First-principles data

Q: What does DFT-r2SCAN give for chalcopyrite zinc silicon arsenide?
A: The hole mass in the heaviest direction is 0.40 mₑ, the holes' distance to the next band at their edge is 0.14 eV, the holes' least distance to the next band, among the states near their edge is 0.06 eV and the distance from the holes' edge to the other spin's is 0.00 eV.

Task: estimate the DFT-r2SCAN result for CeMn₂Si₂C [P4/mmm].
Answer: magnetic moment 0.0 μB per atom

Q: What does r²SCAN+U give for V7O13 [P-1]?
A: The formation energy is -2.5 eV per atom.
Experiment gives V7O13 (P-1) a formation enthalpy of -4811.5 kJ/mol, or -2.4934 eV/atom (298 K).

Task: estimate the DFT-r2SCAN result for Zr₂TcIr [Fm3̄m].
Answer: formation energy -0.8 eV per atom

Q: What does HSE06, without spin-orbit coupling give for LaErO3 [Pnma] (remark: 4f levels left out)?
A: The theoretical band gap in the cell is 6.41 eV.

Task: estimate the DFT-r2SCAN result for the (011̄2) face of HgAl₂Sb₂O₇ [R32].
Answer: surface energy 0.7 J/m²

Q: What does DFT-HSE06 give for BeAl2SiN4 [Pc]?
A: The theoretical least direct gap is 6.51 eV.

Q: What does DFT-HSE06 give for RbOH [Cmc21]?
A: The theoretical least direct gap is 5.32 eV.

Task: estimate the DFT-r2SCAN result for nickel carbide [R3̄c].
Answer: bulk modulus 216 GPa

Task: estimate the r²SCAN+U result for cobalt indate [Fd3̄m].
Answer: volume 13 Å³ per atom

Q: What does DFT-r2SCAN give for Mg₂V₈O₁₅ [C2/c]?
A: The volume is 10 Å³ per atom.

Q: What does DFT-r2SCAN give for Bi₂HgO₅ [Pbca]?
A: The magnetic moment is 0.0 μB per atom.